Calculated properties

When TiI(g) + e⁻ → Ti(g) + I⁻(g) is calculated with B2GP-PLYP-D3(BJ)//ωB97X-D3(BJ) (remark: not checked against measurements; a ground state's spin is unsure), the reaction threshold energy from thermochemistry at 0 K is 0.01 eV.
We ran LAK on r2SCAN geometries on a Zn atom (bonded to 4 O; 3.93 Å from the defect) at an O vacancy (charge 0; the missing O was bonded to 1 In, 1 Ga and 2 Zn; nearest metals Ga at 1.7 Å, Zn at 1.7 Å, In at 1.8 Å, Zn at 2.3 Å and In at 3.4 Å) in amorphous In-Ga-Zn oxide (In:Ga:Zn = 1:1:2) (remark: such values missed their lab check; a learned potential made the glass) and found that its ⁶⁷Zn NMR quadrupolar coupling parameter C_Q is -15.1 MHz.
We ran r2SCAN+rVV10//rev-vdW-DF2 on the reaction CH3C(CH2)CHC(CH3)CH2O* → dmpd* + O* on Ru(0001) (dmpd: 2,4-dimethylpentadienyl) (remark: the same calculation in rev-vdW-DF2 missed its lab check) and found that its activation energy (Ea) relative to the adsorbed reactant state is 0.83 eV.
We ran DFT (LDA) on m-ZrO2 (P21/c) (clamped to the polar phase's (101) plane at -2% biaxial strain, in its own lowest orientation) (remark: not checked against measurements; the monoclinic phase is strongly distorted) and found that its pseudocubic short-axis length is 4.916 Å, its pseudocubic lattice parameter bpc, with apc ≤ bpc ≤ cpc is 5.167 Å and its longest pseudocubic lattice constant is 5.408 Å.
When interstitial H in amorphous In-Ga-Zn oxide (In:Ga:Zn = 4:1:1) (174-atom sample no. 3, Fermi level at the conduction band minimum, against ½H2) is calculated with DD-PBE0 (remark: a learned potential made the glass; the activation energy is too high, to judge by measurements), the combined formation (lowest) and long-range migration energy, E_f + Eb, in the +1 charge state is 0.38 eV.
We ran r2SCAN+rVV10 on atomic F adsorbed on bare diamond(100), with symmetric dimers (2×1) (coverage 0.99 per nm²) and found that its minimum F-C distance between adsorbate F and surface C is 1.37 Å.
We ran PBE0-D3(BJ)//ωB97X-D3(BJ) on InF3 + CH3 → InF2 + CH3F (abstraction, gas phase) and found that its ΔrH(298 K) is -47.5 kJ/mol.
We ran scalar-relativistic PBE0 on an isolated pair of neutral H and Ru atoms (lowest electronic state found, head-on collision, by centre-of-mass energy) (remark: not checked against measurements) and found that its distance of closest approach r0 at E = 1000 eV is 0.1886 Å and its distance of closest approach r0 at E = 3000 eV is 0.101 Å.
When gaseous RhH(CO)⁻ (doublet, anion of: carbonylhydridorhodium) is calculated with ωB97X-D3(BJ), the Hirshfeld charge q(Rh) is -0.30 e, the Hirshfeld charge q(H) is -0.32 e, the sum of Hirshfeld atomic charges over the CO ligand is -0.38 e, the Hirshfeld spin on Rh is 1.07, the Hirshfeld spin on H is 0.00 and the Hirshfeld spin density on the CO ligand is -0.07.
When the product complex of the gas-phase reaction CoCp(CO)2 + SiCl(OSiH3)3 → CoCl(CO)2 + Si(OSiH3)3(cyclo[CHCHCHCHCH]) (singlet; second reactant: a molecular model of a chloride; surface modeled: silica) is calculated with r2SCAN-D4//ωB97X-D3(BJ) (remark: not checked against measurements), the ΔH_298 with respect to the isolated reactants is 104.1 kJ/mol.
When the gas-phase reaction PH2(iPr) → PH2 + iPr is calculated with r2SCAN-D4//PBE0-D3(BJ), the bond strength as the dissociation enthalpy at T = 298 K is 251.1 kJ/mol.
When C2H2 surface species on a CoSi2(111) slab with silicon termination is calculated with rev-vdW-DF2, the ΔE_ZPE upon adsorption is 0.11 eV, the net QTAIM charge on the adsorbate is -1.46 e, the adsorption-induced work function change at a coverage of one adsorbate per 1.12 nm² is -0.27 eV and the highest harmonic vibrational frequency of the adsorbate is 2967 1/cm.